Calculated properties

LDA predicts that rhombohedral NbBiC2 (space group R3m) has a min. optical phonon freq. at Γ (imag. as negative) of 66.17 1/cm.
PBE+D3(BJ) predicts that trigonal ZrSn2S6 (space group P-3m1) (in the unit cell of Sn2PtS6) has a min. optical phonon freq. at Γ (imag. as negative) of 36.09 1/cm.
PET-OMat-S+D3(BJ) (machine-learned potential) gives trigonal Ga4TeSe2S (space group P3m1) a min. optical phonon freq. at Γ (imag. as negative) of 18.45 1/cm.
r2SCAN predicts that hcp Co (space group P6_3/mmc) (-0.8% isotropic strain within the (0001) plane) has a min. optical phonon freq. at Γ (imag. as negative) of -280.1 1/cm.